First-principles data

compound; case; functional; remark; etch product desorption energy [eV]
β-ZrF4(100) with one added ZrF4 unit; reaction Zr(NH2)4* → Zr(NH2)4(g) at the added Zr atom (originally bonded to 6 F), 1.54 nm² cell; RPBE//r2SCAN+rVV10; "not checked against measurements; a state may be metastable"; 0.94
6-coordinate surface site on α-AlF3(01-12); reaction Al(DME)* + 3 F* → Al vacancy + AlF3(DME)(g) (DME = 1,2-dimethoxyethane) at a top Al atom (originally bonded to 6 F), 1.92 nm² cell; RPBE//r2SCAN+rVV10; not checked against measurements; 2.92
fluorinated monoclinic HfO2(-111), with 18.3 F per nm²; "reaction Hf(dmae)3* + F* → Hf vacancy + HfF(dmae)3(g) (dmae = 2-dimethylaminoethoxide) at a top Hf atom (originally bonded to 6 F; already out on the surface, 6.3 Å from its lattice site), in a rebuilt form of the surface, 1.31 nm² cell"; r2SCAN+rVV10; "not checked against measurements; crowded by its periodic images; the surface has many rebuilt forms, and lower ones may exist; the surface is metastable, as it has a lower form"; 3.87
clean a-Al2O3; reaction AlCl3(PMe3)2* + 3 H* (on O) → Al vacancy holding 3 H + AlCl3(PMe3)2(g) at a top Al atom (originally bonded to 3 O), 1.11 nm² cell; ωB97M-V//r2SCAN+rVV10; "not checked against measurements; a state may be metastable; crowded by its periodic images; one patch of a glass that a learned potential made"; 2.23
six-coordinated surface site of GaF3(01-12); reaction Ga(NMe2)3* → Ga vacancy + Ga(NMe2)3(g) at a top Ga atom (originally bonded to 6 F), 2.01 nm² cell; RPBE//r2SCAN+rVV10; "not checked against measurements; a state may be metastable"; 1.51
ZnF2(101); reaction Zn(CH3)2* → Zn vacancy + Zn(CH3)2(g) at a top Zn atom (originally bonded to 5 F), 1.32 nm² cell; rev-vdW-DF2//r2SCAN+rVV10; "not checked against measurements; a state may be metastable"; 0.90
(110) facet of MgF2; reaction Mg(CH3CN)* + 2 F* → Mg vacancy + MgF2(CH3CN)(g) at a top Mg atom (originally bonded to 5 F), 1.58 nm² cell; rev-vdW-DF2//r2SCAN+rVV10; not checked against measurements; 5.55